{"compound": "Cd-doped Ag (dilute limit, −1.5 GPa, 750 °C)", "method": "PBEsol energies in the five-frequency model", "remark": "positive pressure is hydrostatic tension", "activation energy Q for solute diffusion [eV]": 1.81}
{"compound": "Cd-doped Cu (dilute limit, −1.5 GPa, 385 °C)", "method": "PBEsol energies in the five-frequency model", "remark": "positive pressure is hydrostatic tension", "activation energy Q for solute diffusion [eV]": 2.04}